First-principles data

[r2SCAN, from the Fermi surface] mitrofanovite Pt3Te4 [R-3m]: average plasma frequency (r2SCAN) = 4.75 eV
[r2SCAN, from the Fermi surface] HfInS2 [P6_3/mmc]: average plasma frequency (r2SCAN) = 3.04 eV
[r2SCAN, from the Fermi surface] Cs2BaIr [Cmcm]: average plasma frequency (r2SCAN) = 1.76 eV
[r2SCAN, from the Fermi surface] CuS2 [R3m]: average plasma frequency (r2SCAN) = 3.98 eV
[r2SCAN, from the Fermi surface] Ge3Te4 [R-3m]: average plasma frequency (r2SCAN) = 4.27 eV
[r2SCAN, from the Fermi surface] IrSr3 [Cmcm]: average plasma frequency (r2SCAN) = 2.63 eV
[r2SCAN, from the Fermi surface] Sc2Ti [P6/mmm]: average plasma frequency (r2SCAN) = 3.86 eV
[r2SCAN, from the Fermi surface] Po3Te2 [R-3m]: average plasma frequency (r2SCAN) = 9.39 eV
[r2SCAN, from the Fermi surface] Bi3Se4 [R-3m]: average plasma frequency (r2SCAN) = 3.25 eV
[r2SCAN, from the Fermi surface] BiS2Ta [P6_3/mmc]: average plasma frequency (r2SCAN) = 5.43 eV
[r2SCAN, from the Fermi surface] Sn2As3 [R-3m]: average plasma frequency (r2SCAN) = 7.49 eV
[r2SCAN, from the Fermi surface] Sb5Te4 [P-3m1]: average plasma frequency (r2SCAN) = 4.75 eV
[r2SCAN, from the Fermi surface] As5Te4 [P-3m1]: average plasma frequency (r2SCAN) = 6.18 eV
[r2SCAN, from the Fermi surface] Ge3Se4 [R-3m]: average plasma frequency (r2SCAN) = 3.42 eV
[r2SCAN, from the Fermi surface] Sb3Sn4 [R-3m]: average plasma frequency (r2SCAN) = 5.59 eV